DFT results

α-cristobalite SiO2(101) with 4.9 single silanols per nm², band of the bend of OH bonded to Si (mixed with the Si-O stretch of OH bonded to Si; motion of the slab's own bonds; the lower in wavenumber of 2 such; 3 modes per cell) at the reacting site after the step B-O-H* + HfCl4 → B-O-HfCl3* + HCl (earlier: BCl3 binds at O-H and loses Cl as HCl, then H2O replaces the grafted group's Cl with OH, releasing HCl (twice)), 1.6 nm² cell
functional: DFT-PBEsol
remark: such values missed their lab check in r2SCAN+rVV10; the product may have lower forms
harmonic band position averaged over modes with intensities as weights: 873 cm^-1

hydroxylated α-Al2O3(0001), with 15.3 bridging OH per nm², band of the bend of OH bonded to two Al (the 4th highest in wavenumber of 4 such; one mode per cell) at the reacting site after the step O-H* + MoCl5 → O-MoCl4* + HCl, 1.4 nm² cell
functional: r2SCAN+rVV10
remark: such values missed their lab check in r2SCAN+rVV10; the product may have lower forms
harm. freq.: 820 cm^-1
harmonic wavenumber after deuteration (H → D): 609 cm^-1

bare monoclinic HfO2(-111), band of the C-H stretch of CH3 bonded to Si (one mode per cell) at the reacting site after the step SiMe3Cl → SiMe3* + Cl*, 1.3 nm² cell
functional: r2SCAN+rVV10
remark: such values missed their lab check in r2SCAN+rVV10; the product may have lower forms
harm. freq.: 3057 cm^-1
0→1 transition wavenumber (Morse oscillator estimate): 2930 cm^-1
harmonic wavenumber after deuteration (H → D): 2250 cm^-1

clean (0001) surface of ruthenium, band of the C-C stretch of CH3 bonded to C (the 3rd highest in wavenumber of 4 such; one mode per cell) at the reacting site after the step SiH3(NiPr2) → SiH3* + NiPr2*, in-plane cell area of 1.0 nm²
functional: DFT-PBEsol
remark: such values missed their lab check in r2SCAN+rVV10; the product may have lower forms
harm. freq.: 828 cm^-1

β-Si₃N₄(0001) with surface densities of 6.0 nm⁻² for NH₂ and 6.0 nm⁻² for NH, band of the symmetric N-H stretch of NH2 bonded to Hf (one mode per cell) at the reacting site before the step N-Hf(NH2)(NMe2)2* + NH3 → N-Hf(NH2)2(NMe2)* + HNMe2 (earlier: Hf(NMe2)4 binds at N-H and loses NMe2 as HNMe2, then NH3 replaces the grafted group's NMe2 with NH2, releasing HNMe2), in-plane cell area of 1.5 nm²
functional: rev-vdW-DF2
remark: such values missed their lab check in r2SCAN+rVV10
harm. freq.: 3370 cm^-1